First-principles data

HSE06 predicts that Tm(OH)2Cl(10-1) surface (space group P21/m) (terminated by Cl (out of OCl), with Tm, O (out of OCl) and H beneath, from the bulk band edges) (remark: 4f levels left out) has an electron affinity χ of 3.23 eV. HSE06 gives the (110) surface of CdIn2GeAs4 (space group I-42m) (ending in As over 2 In, from the bulk band edges) an electron affinity χ of 4.66 eV. HSE06 gives Co2V2O5(SeO3)2(10-2) surface (space group P21/m) (terminated by 2 O (out of V2O2), with O, 2 V (out of V2O2), 4 O, Co2O, Se, O, O2Se, O2Se, O, Se, Co2O, 4 O and V2O2 beneath, from the bulk band edges) an electron affinity χ of 5.58 eV. HSE06 gives Sr2Ca(BO3)2(001) surface (space group C2/m) (Sr-terminated, with 2 O beneath, from the bulk band edges) an electron affinity χ of -0.09 eV. r2SCAN predicts that the (001) surface of CuAu-ordered CuInS2 (space group P-4m2) (ending in half a plane of Cu over S, from the bulk band edges) has an electron affinity χ of 4.61 eV. In experiments on CuInS2 (chalcopyrite, I-42d), the electron affinity is 4.04 eV. r2SCAN+rVV10 predicts that the (101) surface of Pb2(HF2)(PF6)F2 (space group P-1) (ending in Pb over F, from the bulk band edges) has an electron affinity χ of 1.51 eV. r2SCAN+rVV10 predicts that Te2SO7(010) surface (space group Pmn21) (terminated by a half-occupied layer of O, with S, 2 O, a half-occupied layer of O and 2 Te beneath, from the bulk band edges) has an electron affinity χ of 4.48 eV. r2SCAN+rVV10 predicts that the (001) surface of Na(H3PO4)(HSO4) (space group P21) (ending in O over Na, from the bulk band edges) has an electron affinity χ of 1.34 eV. HSE06 predicts that Cu2Al2TeSe3(110) surface (space group C2) (Se-terminated, with Al beneath, from the bulk band edges) has an electron affinity χ of 3.68 eV. HSE06 predicts that the (001) surface of K2CuNbS4 (space group Fddd) (ending in K over 2 S, from the bulk band edges) has an electron affinity χ of 2.37 eV. r2SCAN+rVV10 gives Ag2GaAlTe4(101) surface (space group I-4) (Ag-terminated, with Te, Ag, Te and Ga beneath, from the bulk band edges) an electron affinity χ of 3.93 eV. HSE06 gives SrZnCr2O8(10-14) surface (space group R-3) (O-terminated, with O, O, O and SrZnCr2 beneath, from the bulk band edges) an electron affinity χ of 4.95 eV. HSE06 gives the (101) surface of AgMg2GaTe4 (space group I-42m) (ending in half a plane of Ag over Te, from the bulk band edges) an electron affinity χ of 3.58 eV. r2SCAN predicts that chalcopyrite AgAlS2(101) surface (S-terminated, with Al beneath, from the bulk band edges) has an electron affinity χ of 3.94 eV. HSE06 gives CrNbF6(001) surface (space group I4/mmm) (F-terminated, with CrNbF4 beneath, from the bulk band edges) an electron affinity χ of 3.60 eV. r2SCAN predicts that GdBi2O4Cl(102) surface (space group P4/mmm) (O-terminated, with O and Bi beneath, from the bulk band edges) has an electron affinity χ of 4.21 eV. HSE06 gives KBe2B3O7(001) surface (space group C2/c) (O-terminated, with Be beneath, from the bulk band edges) an electron affinity χ of 0.61 eV. HSE06 gives the (10-11) surface of α-GaPO4 (space group P3121) (ending in half a plane of Ga over GaO, from the bulk band edges) an electron affinity χ of 3.36 eV. r2SCAN gives KBiP2S6(100) surface (space group P21) (S-terminated, with S beneath, from the bulk band edges) an electron affinity χ of 3.77 eV. HSE06 gives K2GeAs2(110) surface (space group Ibam) (K-terminated, with As beneath, from the bulk band edges) an electron affinity χ of 0.92 eV. r2SCAN+rVV10 gives BiIn2GaS6(20-1) surface (space group P21/m) (S-terminated, with BiS beneath, from the bulk band edges) an electron affinity χ of 4.08 eV. r2SCAN predicts that a (10-10) slab of Y2O2(CN2) (space group P-3m1) (terminated by a half-occupied layer of CN2, with YO beneath, from the bulk band edges) has an electron affinity χ of 1.60 eV. r2SCAN predicts that the (101) surface of Mg2ZnMoN4 (space group I-42m) (ending in half a plane of Zn over N, from the bulk band edges) has an electron affinity χ of 3.08 eV. HSE06 predicts that Ba3MgPtO6(01-12) surface (space group R-3c) (O-terminated, with Ba beneath, from the bulk band edges) has an electron affinity χ of 0.64 eV.